DFT results

At the SevenNet-0 (machine-learned potential) level, InGa3As2Sb2 (Cmm2) shows a minimum optical phonon frequency ω_min at the Γ point (imaginary modes negative) of 57.12 cm-1.
According to PET-OMat-S (machine-learned potential), cubic MgCu (Pm3̄m, #221) (+1.5% shear strain between [001] and [110]) has a minimum optical phonon frequency ω_min at the Γ point (imaginary modes negative) of 228.3 cm-1.
At the PET-MAD-S 1.6 (machine-learned potential) level, tetragonal TlCr₂ (I4/mmm, #139) (-1.5% biaxial strain in the (001) plane) shows a minimum optical phonon frequency ω_min at the Γ point (imaginary modes negative) of 44.32 cm-1.
According to PBEsol, hcp Cd has a minimum optical phonon frequency ω_min at the Γ point (imaginary modes negative) of 36.84 cm-1.
According to PET-OMat-S (machine-learned potential), TiCuAl2 (Pmn21) has a minimum optical phonon frequency ω_min at the Γ point (imaginary modes negative) of 86.94 cm-1.
At the PET-OMAD-S (machine-learned potential) level, tetragonal VTaS₅ (I4mm, #107) shows a minimum optical phonon frequency ω_min at the Γ point (imaginary modes negative) of -44.30 cm-1.
At the GFN1-xTB (tight binding) level, hexagonal GaN (-0.75% biaxial strain in the (0001) plane) shows a minimum optical phonon frequency ω_min at the Γ point (imaginary modes negative) of 97.53 cm-1.
At the PBEsol level, NiSe (P42/mmc) (-1.5% uniaxial strain along [001]) shows a minimum optical phonon frequency ω_min at the Γ point (imaginary modes negative) of 119.5 cm-1.
At the GFN1-xTB (tight binding) level, hexagonal ordered Ge₀.₂₅Si₀.₇₅ (P6̄m2, #187) shows a minimum optical phonon frequency ω_min at the Γ point (imaginary modes negative) of 61.56 cm-1.
According to PET-MAD-S 1.6 (machine-learned potential), monoclinic VTaTiSi₆ (P2, #3) has a minimum optical phonon frequency ω_min at the Γ point (imaginary modes negative) of 146.7 cm-1.
According to PBE+D3(BJ), trigonal MoWS₂Se₂ (P3m1, #156) (-1.2% biaxial strain in the (0001) plane) has a minimum optical phonon frequency ω_min at the Γ point (imaginary modes negative) of 30.71 cm-1, a ⟨ε∞⟩ of 12.95 and a directionally averaged long-wavelength refractive index of 3.599.
According to PBEsol, Mg2TeS (P-4m2) has a minimum optical phonon frequency ω_min at the Γ point (imaginary modes negative) of 83.89 cm-1.
At the SevenNet-0+D3(BJ) (machine-learned potential) level, trigonal MgB₂Cl₈ (P3̄m1, #164) shows a minimum optical phonon frequency ω_min at the Γ point (imaginary modes negative) of -46.67 cm-1.
At the PET-OMat-S (machine-learned potential) level, Mg2Cd3S4Te (I-4m2) shows a minimum optical phonon frequency ω_min at the Γ point (imaginary modes negative) of 29.84 cm-1.
Measurements on unstrained ZrO2 (phase not stated) find an electronic permittivity of 4.8 (refractive index squared) and a refractive index of 2.13. At the LDA level, anatase-type ZrO₂ (-3% biaxial strain in the (110) plane) shows a minimum optical phonon frequency ω_min at the Γ point (imaginary modes negative) of 80.91 cm-1, a ⟨ε∞⟩ of 4.498 and a directionally averaged long-wavelength refractive index of 2.121.
According to revPBE+D3(BJ), willemite-II Si₃N₄ has a minimum optical phonon frequency ω_min at the Γ point (imaginary modes negative) of 269.9 cm-1.
According to MACE-MPA-0 (machine-learned potential), PbTe2O5 (P21/c) has a minimum optical phonon frequency ω_min at the Γ point (imaginary modes negative) of 18.51 cm-1.
At the PBE level, a sheet of CuTe (+3% biaxial strain in its plane) shows a minimum optical phonon frequency ω_min at the Γ point (imaginary modes negative) of 70.52 cm-1.
According to PBE, rhombohedral GaInO₃ (R32, #155) (-2.25% biaxial strain in the (10-10) plane) has a minimum optical phonon frequency ω_min at the Γ point (imaginary modes negative) of 126.0 cm-1, a ⟨ε∞⟩ of 4.839 and a directionally averaged long-wavelength refractive index of 2.200.
At the PET-OMat-S (machine-learned potential) level, monoclinic GeSi₂O₆ (C2, #5) (+1% uniaxial strain along [100]) shows a minimum optical phonon frequency ω_min at the Γ point (imaginary modes negative) of 113.9 cm-1.
At the SevenNet-l3i5 (machine-learned potential) level, chalcopyrite InLiTe₂ (+3% biaxial strain in the (001) plane) shows a minimum optical phonon frequency ω_min at the Γ point (imaginary modes negative) of 39.77 cm-1.
According to LDA, trigonal Cd₃S₂Te (P3m1, #156) (-3% biaxial strain in the (0001) plane) has a minimum optical phonon frequency ω_min at the Γ point (imaginary modes negative) of 25.91 cm-1.
At the EAM (force field) level, hexagonal AlTi (P6̄m2, #187) (+1.6% biaxial strain in the (11-20) plane, other dimensions held) shows a minimum optical phonon frequency ω_min at the Γ point (imaginary modes negative) of 66.47 cm-1.
According to PET-MAD-S 1.6 (machine-learned potential), tetragonal NbLuN₂F₂ (P4̄m2, #115) has a minimum optical phonon frequency ω_min at the Γ point (imaginary modes negative) of 50.78 cm-1.